First-principles data

Within DFT (r2SCAN), an In atom (bonded to 6 O; 3.22 Å from the defect) at an O vacancy (charge 0; the missing O was bonded to 2 In and 1 Ga; nearest metals Ga at 1.7 Å, In at 1.9 Å, In at 2.4 Å, In at 3.0 Å and Ga at 3.1 Å) in a-In-Ga-O (cation ratio In:Ga = 2:1) (remark: such values missed their lab check, which had only other elements; a learned potential made the glass; the sign means little, as η is near 1) is found to have a C_Q (e²qQ/h) of ¹¹⁵In of -231 MHz and a quadrupolar asymmetry of 0.98. An In atom (bonded to 5 O; to 6 O without the defect; 2.68 Å from the defect) at an O vacancy (charge +2; the missing O was bonded to 4 In; nearest metals In at 2.4 Å, In at 2.4 Å, In at 2.6 Å, In at 2.7 Å and In at 3.6 Å) in a-In-Zn-O (cation ratio In:Zn = 5:1) was studied in LAK on r²SCAN geometries (remark: such values missed their lab check, which had only other elements; a learned potential made the glass), where its C_Q (e²qQ/h) of ¹¹⁵In equals 314 MHz. An In atom (neighbours O at 2.13, 2.13, 2.16, 2.20 and 2.31 Å; H at 2.02 Å; nearest metal Ga at 3.02 Å; 2.02 Å from the defect) at an O vacancy holding one H (charge -1; as H on metal; the missing O was bonded to 4 In; nearest metals In at 2.2 Å, In at 2.3 Å, In at 2.5 Å, In at 2.6 Å and Ga at 3.5 Å) in amorphous InGaZnO_x (In/Ga/Zn molar ratio 3/1/1) was studied in LAK on r²SCAN geometries (remark: such values missed their lab check, which had only other elements; a learned potential made the glass; it may ionize in a larger cell; metals trap two of the electrons, and in HSE06 such forms are almost never as stable as charge +1), where its C_Q (e²qQ/h) of ¹¹⁵In equals 153 MHz and its quadrupolar asymmetry equals 0.27. An In atom (bonded to 5 O; 2.70 Å from the defect) at an O vacancy (charge 0; the missing O was bonded to 3 In and 1 Ga; nearest metals In at 1.8 Å, In at 2.0 Å, Ga at 2.1 Å, In at 2.7 Å and Ga at 3.7 Å) in a-In-Ga-O (cation ratio In:Ga = 3:1) was studied in LAK on r²SCAN geometries (remark: such values missed their lab check, which had only other elements; a learned potential made the glass; it may ionize in a larger cell; the sign means little, as η is near 1), where its C_Q (e²qQ/h) of ¹¹⁵In equals -215 MHz. Within LAK on r²SCAN geometries, an In atom (bonded to 4 O; 3.06 Å from the defect) at interstitial H (charge -1; as H on metal; nearest metals Zn at 1.6 Å, In at 1.9 Å, In at 3.1 Å, In at 3.3 Å and Zn at 3.5 Å) in amorphous InGaZnO_x (In/Ga/Zn molar ratio 2/1/3) (remark: such values missed their lab check, which had only other elements; a learned potential made the glass; usually not the lowest form at this charge) is found to have a C_Q (e²qQ/h) of ¹¹⁵In of -127 MHz. Within LAK on r²SCAN geometries, an In atom (bonded to 5 O; 2.76 Å from the defect) at an O vacancy holding two H (charge 0; as two H on metals; the missing O was bonded to 4 In; nearest metals In at 1.9 Å, In at 2.1 Å, In at 2.4 Å, In at 2.6 Å and In at 3.4 Å) in a-In-Zn-O (cation ratio In:Zn = 2:1) (remark: such values missed their lab check, which had only other elements; a learned potential made the glass) is found to have a C_Q (e²qQ/h) of ¹¹⁵In of -197 MHz. Within HSE06 on r²SCAN geometries, an In atom (bonded to 5 O; 2.56 Å from the defect) at an O vacancy holding one H (charge -1; as H on metal; the missing O was bonded to 1 In and 3 Zn; nearest metals Zn at 2.2 Å, Zn at 2.2 Å, Zn at 2.2 Å, In at 2.3 Å and Zn at 2.7 Å) in a-In-Zn-O (cation ratio In:Zn = 1:1) (remark: such values missed their lab check, which had only other elements; a learned potential made the glass; it may ionize in a larger cell; metals trap two of the electrons, and in HSE06 such forms are almost never as stable as charge +1) is found to have a C_Q (e²qQ/h) of ¹¹⁵In of 278 MHz. An In atom (bonded to 4 O; 3.99 Å from the defect) at interstitial H (charge +1; as a hydroxyl; nearest metals Ga at 2.5 Å, In at 2.7 Å, Zn at 2.8 Å, Ga at 3.1 Å and In at 3.1 Å) in amorphous InGaZnO_x (In/Ga/Zn molar ratio 3/2/1) was studied in DFT (r2SCAN) (remark: such values missed their lab check, which had only other elements; a learned potential made the glass; includes a lasting rearrangement of the glass), where its C_Q (e²qQ/h) of ¹¹⁵In equals -141 MHz and its quadrupolar asymmetry equals 0.27.